Computed values

Interstitial Os in diamond cubic Si (Fd-3m) (charge +1, spin 1/2, about D2d symmetry, nucleus: Si with 4 Si at 2.33 to 2.36 Å, 4.79 Å from the atom with the most spin, mean of 4 alike) was studied in r2SCAN on HSE06 geometries (remark: sensitive to the k-mesh), where its net spin on the atom (in its Voronoi cell) equals 0.001 electrons.

The vacancy-Al pair (VN–AlSi) in N2 O1 Si2 (#36) (charge -1, spin 1/2, about C1 symmetry, nucleus: Si with 1 O at 1.63 Å and 3 N at 1.70 to 1.72 Å, 5.81 Å from the atom with the most spin) was studied in HSE06, where its net spin on the atom (in its Voronoi cell) equals 0.010 electrons, its net s spin on the atom (in its PAW sphere) equals 0.003 electrons, its net p spin on the atom (in its PAW sphere) equals 0.005 electrons and its net d spin on the atom (in its PAW sphere) equals 0.002 electrons.

A Ge substitutional on Hf (GeHf) in ordered Hf₀.₅Zr₀.₅O₂ (#7) (polar orthorhombic phase, Hf and Zr in alternate (001) planes, charge -1, spin 1/2, about C1 symmetry, nucleus: Hf with 7 O at 2.07 to 2.26 Å, 3.49 Å from the atom with the most spin) was studied in r2SCAN on HSE06 geometries (remark: this charge is never the stable one), where its net spin on the atom (in its Voronoi cell) equals 0.007 electrons.

An As substitutional on O (AsO) in monoclinic HfO₂ (#14) (charge 0, spin 1/2, on the O site with 3 Hf at a mean 2.08 Å, about C1 symmetry, nucleus: O with 3 Hf at 2.07 to 2.21 Å, 2.59 Å from the atom with the most spin) was studied in r2SCAN on HSE06 geometries (remark: this charge is never the stable one), where its net spin on the atom (in its Voronoi cell) equals 0.049 electrons.

A Fe substitutional on Ti (FeTi) in anatase (TiO₂) (charge +2, spin 2, about Cs symmetry, nucleus: Ti with 6 O at 1.89 to 2.03 Å, 3.02 Å from the atom with the most spin) was studied in HSE06 (remark: a lower, rearranged state exists), where its net spin on the atom (in its Voronoi cell) equals 0.004 electrons, its net s spin on the atom (in its PAW sphere) equals 0.001 electrons, its net p spin on the atom (in its PAW sphere) equals 0.001 electrons and its net d spin on the atom (in its PAW sphere) equals 0.002 electrons.

Zn on Si's site in β-Si3N4 (P63/m) (charge -1, spin 1/2, about Cs symmetry, nucleus: Si with 4 N at 1.73 to 1.74 Å, 3.33 Å from the atom with the most spin, mean of 2 alike) was studied in HSE06, where its net spin on the atom (in its Voronoi cell) equals -0.001 electrons and its net p spin on the atom (in its PAW sphere) equals -0.001 electrons.

Within DD-PBE0 on HSE06 geometries, an O substitutional on As (OAs) in zinc-blende GaAs (charge 0, spin 1/2, about C3v symmetry, nucleus: Ga with 4 As at 2.45 to 2.46 Å, 4.05 Å from the atom with the most spin, mean of 3 alike) (remark: this charge is never the stable one) is found to have a net spin on the atom (in its Voronoi cell) of 0.024 electrons.

Within r2SCAN on HSE06 geometries, Mg on Si's site next to N on O's site in alpha-quartz SiO2 (P3221) (charge +1, spin 1, about C1 symmetry, nucleus: Si with 4 O at 1.59 to 1.83 Å, 2.92 Å from the atom with the most spin) is found to have a net spin on the atom (in its Voronoi cell) of 0.021 electrons.

Within PBEsol on HSE06 geometries, a missing Si atom (VSi) in zinc-blende Si₀.₅Ge₀.₅ (an ordered alloy, charge -1, spin 3/2, about Td symmetry, nucleus: Ge with 4 Si at 2.40 to 2.41 Å, 4.07 Å from the atom with the most spin, mean of 12 alike) is found to have a net spin on the atom (in its Voronoi cell) of 0.031 electrons.

The F-N pair (Fᵢ–N_C) in 4H-SiC (4H polytype, charge +1, spin 1/2, on the quasi-cubic site of C, about Cs symmetry, nucleus: Si with 4 C at 1.87 to 1.91 Å, 2.44 Å from the atom with the most spin) was studied in r2SCAN on HSE06 geometries (remark: this charge is never the stable one), where its net spin on the atom (in its Voronoi cell) equals -0.001 electrons.

Within r2SCAN on HSE06 geometries, the H-F pair (Hᵢ–Fᵢ) in baddeleyite (ZrO₂) (charge -1, spin 1/2, about C1 symmetry, nucleus: Zr with 7 O at 2.11 to 2.30 Å and 1 H at 2.43 Å, with the most spin) (remark: this charge is never the stable one) is found to have a net spin on the atom (in its Voronoi cell) of 0.345 electrons.

Within PBEsol on HSE06 geometries, the O-Ti pair (Oᵢ–Ti_In) in bixbyite In₂O₃ (charge 0, spin 1/2, on the In site with 6 O at a mean 2.19 Å, about C1 symmetry, nucleus: In with 6 O at 2.12 to 2.27 Å, 2.64 Å from the atom with the most spin) (remark: this charge is never the stable one) is found to have a net spin on the atom (in its Voronoi cell) of 0.003 electrons.

N on a lattice site (NGe) in diamond-cubic Ge (#227) (at the measured lattice, charge 0, spin 1/2, about C3v symmetry, nucleus: Ge with 4 Ge at 2.45 to 2.47 Å, 6.35 Å from the atom with the most spin, mean of 6 alike) was studied in HSE06 (remark: probably depends on the cell's size; sensitive to the k-mesh), where its net spin on the atom (in its Voronoi cell) equals 0.009 electrons, its net s spin on the atom (in its PAW sphere) equals 0.003 electrons and its net p spin on the atom (in its PAW sphere) equals 0.003 electrons.

A missing Sn atom (VSn) in cassiterite (SnO₂) (charge -2, spin 1, about Ci symmetry, nucleus: Sn with 6 O at 2.04 to 2.07 Å, 3.96 Å from the atom with the most spin, mean of 2 alike) was studied in PBEsol on HSE06 geometries (remark: this charge is never the stable one), where its net spin on the atom (in its Voronoi cell) equals 0.000 electrons.

A missing La atom (VLa) in hexagonal La₂O₃ (charge -2, spin 1/2, about Cs symmetry, nucleus: La with 7 O at 2.30 to 2.96 Å, 2.86 Å from the atom with the most spin, mean of 2 alike) was studied in PBEsol on HSE06 geometries (remark: this charge is never the stable one; the state is in doubt), where its net spin on the atom (in its Voronoi cell) equals -0.005 electrons.

Within r2SCAN on HSE06 geometries, a Se substitutional on O (SeO) in Ga1 In1 O4 Zn1 (#10) (Ga and Zn ordered in rows, charge +1, spin 1/2, on the O site with 2 Ga and 2 Zn at a mean 2.03 Å, about Cs symmetry, nucleus: Se with 2 Ga at 2.33 Å and 2 Zn at 2.35 to 2.51 Å, part of the defect and with the most spin) (remark: this charge is never the stable one) is found to have a net spin on the atom (in its Voronoi cell) of 0.493 electrons.

A N substitutional on O (NO) in hafnon (HfSiO₄) (charge 0, spin 1/2, about Cs symmetry, nucleus: Hf with 7 O at 2.11 to 2.31 Å and 1 N at 2.27 Å, 2.27 Å from the atom with the most spin) was studied in r2SCAN on HSE06 geometries, where its net spin on the atom (in its Voronoi cell) equals -0.011 electrons.